DFT results

Within PBEsol + harmonic transition-state theory on rescaled r2SCAN geometries and vibrations, He diffusing interstitially in Ni2Al3 in P-3m1, #164 (highest value over in-plane directions of (001), 1 bar of He, hypothetical dilute solution without any compound forming) (remark: not checked against measurements) is found to have a common logarithm of the permeability coefficient in atoms per metre per second at 100 °C of -36.1, a common logarithm of the permeability coefficient in atoms per metre per second at 400 °C of -12.5 and a common logarithm of the permeability coefficient in atoms per metre per second at 800 °C of -1.5. Within RPBE + harmonic transition-state theory on rescaled r2SCAN geometries and vibrations, F diffusing interstitially in ZrC in Fm-3m, #225 (lowest-energy state has F occupying a C site with that C displaced, F2 partial pressure 1 bar, assuming dilute solution and no compound) (remark: not checked against measurements; reaching this path from the most stable site may cost more; beyond the dilute limit, so only a formal value) is found to have a common logarithm of the permeability coefficient in atoms per metre per second at 100 °C of -21.3, a common logarithm of the permeability coefficient in atoms per metre per second at 400 °C of -3.7 and a common logarithm of the permeability coefficient in atoms per metre per second at 800 °C of 4.5. Cl diffusing interstitially in Nb in Im-3m, #229 (exposed to HCl and H2 at 1 bar each, extrapolated from infinite dilution, ignoring compound formation) was studied in r2SCAN + harmonic transition-state theory (remark: not checked against measurements), where its common logarithm of the permeability coefficient in atoms per metre per second at 100 °C equals -19.3, its common logarithm of the permeability coefficient in atoms per metre per second at 400 °C equals -3.1 and its common logarithm of the permeability coefficient in atoms per metre per second at 800 °C equals 4.5. N diffusing interstitially in Ti in P6_3/mmc, #194 (along the fastest axis, which lies in the (001) plane, N2 pressure of 1 bar, dilute-solution approximation, ignoring compound phases) was studied in r2SCAN+rVV10 + harmonic transition-state theory on rescaled r2SCAN geometries and vibrations (remark: the same calculation in r2SCAN missed its lab check on diffusivities; beyond the dilute limit, so only a formal value), where its common logarithm of the permeability coefficient in atoms per metre per second at 100 °C equals 43.8, its common logarithm of the permeability coefficient in atoms per metre per second at 400 °C equals 32.6 and its common logarithm of the permeability coefficient in atoms per metre per second at 800 °C equals 27.5. C diffusing interstitially in TiSi2 in Cmcm, #63 (along the [001] axis of most rapid transport, exposed to CH4 and H2 at 1 bar each, treated as a dilute solid solution with no compound precipitation) was studied in r2SCAN+rVV10 + harmonic transition-state theory on rescaled r2SCAN geometries and vibrations (remark: not checked against measurements), where its common logarithm of the permeability coefficient in atoms per metre per second at 100 °C equals -39.7, its common logarithm of the permeability coefficient in atoms per metre per second at 400 °C equals -9.6 and its common logarithm of the permeability coefficient in atoms per metre per second at 800 °C equals 4.6. C migration by the interstitial mechanism in Ta5N6 in P63/mcm (at rest C takes a site of N and pushes that atom out, in the fastest direction, within the (001) plane, under 1 bar each of CH4 and H2, as if the solution stayed dilute and no compound formed) was studied in RPBE + harmonic transition-state theory on rescaled r2SCAN geometries and vibrations (remark: not checked against measurements; the real crystal is probably full of vacancies, unlike this ideal one), where its common logarithm of the permeability coefficient in atoms per metre per second at 100 °C equals -75.9, its common logarithm of the permeability coefficient in atoms per metre per second at 400 °C equals -29.4 and its common logarithm of the permeability coefficient in atoms per metre per second at 800 °C equals -7.6. Within PBEsol + harmonic transition-state theory on rescaled r2SCAN geometries and vibrations, Cl diffusing interstitially in Pd2Si in P-62m, #189 (Cl pushing Pd off its site, fastest, nearly isotropic direction, Cl2 pressure 1 bar, treated as dilute with compound formation neglected) (remark: not checked against measurements; the whole cell distorts at a saddle, so it may depend much on the cell's size; the small cell strains the saddle, raising its energy; the barrier within one plane is at rougher settings; one hop wasn't confirmed by a DFT saddle, so a barrier may be higher; a lower path may have been missed) is found to have a common logarithm of the permeability coefficient in atoms per metre per second at 100 °C of -46.6, a common logarithm of the permeability coefficient in atoms per metre per second at 400 °C of -17.8 and a common logarithm of the permeability coefficient in atoms per metre per second at 800 °C of -4.3. Within r2SCAN + harmonic transition-state theory, C diffusing interstitially in ZrSi2 in Cmcm, #63 (along the [001] axis of most rapid transport, exposed to CH4 and H2 at 1 bar each, treated as a dilute solid solution with no compound precipitation) (remark: not checked against measurements; the barrier within one plane is at rougher settings; one hop wasn't confirmed by a DFT saddle, so a barrier may be higher) is found to have a common logarithm of the permeability coefficient in atoms per metre per second at 100 °C of -37.0, a common logarithm of the permeability coefficient in atoms per metre per second at 400 °C of -8.2 and a common logarithm of the permeability coefficient in atoms per metre per second at 800 °C of 5.4. Within PBEsol + harmonic transition-state theory on rescaled r2SCAN geometries and vibrations, S diffusing interstitially in RuO2 in P4_2/mnm, #136 (approximately isotropic, value for the fastest direction, S2 gas at 1 bar, hypothetical dilute solid solution with no compound phases) (remark: not checked against measurements; run without spin, though r2SCAN would give the crystal moments; a lower path may have been missed) is found to have a common logarithm of the permeability coefficient in atoms per metre per second at 100 °C of -38.5, a common logarithm of the permeability coefficient in atoms per metre per second at 400 °C of -13.7 and a common logarithm of the permeability coefficient in atoms per metre per second at 800 °C of -2.2. Within RPBE + harmonic transition-state theory on rescaled r2SCAN geometries and vibrations, N diffusing interstitially in Ta2AlC in P6_3/mmc, #194 (along the fastest axis, parallel to the (001) plane, NH3 and H2 partial pressures of 1 bar each, dilute-solution approximation, compound formation neglected) (remark: not checked against measurements; one saddle of the network is mostly a move of host atoms, with an assumed prefactor; beyond the dilute limit, so only a formal value) is found to have a common logarithm of the permeability coefficient in atoms per metre per second at 100 °C of -4.6, a common logarithm of the permeability coefficient in atoms per metre per second at 400 °C of 7.9 and a common logarithm of the permeability coefficient in atoms per metre per second at 800 °C of 13.9. Br diffusing interstitially in Ru2Al3 in I4/mmm, #139 (along the fastest axis, parallel to the (001) plane, HBr and H2 partial pressures of 1 bar each, dilute-solution approximation, compound formation neglected) was studied in RPBE + harmonic transition-state theory on rescaled r2SCAN geometries and vibrations (remark: not checked against measurements; the small cell strains the interstitial, raising its energy; the small cell strains the saddle, raising its energy; reaching this path from the most stable site may cost more), where its common logarithm of the permeability coefficient in atoms per metre per second at 100 °C equals -99.7, its common logarithm of the permeability coefficient in atoms per metre per second at 400 °C equals -47.8 and its common logarithm of the permeability coefficient in atoms per metre per second at 800 °C equals -23.7. Cl migration by the interstitial mechanism in Ti2AlN in P63/mmc (in the fastest direction, within the (001) plane, under 1 bar each of HCl and H2, as if the solution stayed dilute and no compound formed) was studied in RPBE + harmonic transition-state theory on rescaled r2SCAN geometries and vibrations (remark: not checked against measurements; one saddle of the network is mostly a move of host atoms, with an assumed prefactor), where its common logarithm of the permeability coefficient in atoms per metre per second at 100 °C equals -45.2, its common logarithm of the permeability coefficient in atoms per metre per second at 400 °C equals -17.5 and its common logarithm of the permeability coefficient in atoms per metre per second at 800 °C equals -4.6. F diffusing interstitially in MoC in P-6m2, #187 (via kick-out of C by F, along the fastest direction [001], p(HF) = p(H2) = 1 bar, assuming a dilute solution and no compound formation) was studied in r2SCAN + harmonic transition-state theory (remark: not checked against measurements), where its common logarithm of the permeability coefficient in atoms per metre per second at 100 °C equals -82.9, its common logarithm of the permeability coefficient in atoms per metre per second at 400 °C equals -37.9 and its common logarithm of the permeability coefficient in atoms per metre per second at 800 °C equals -17.0.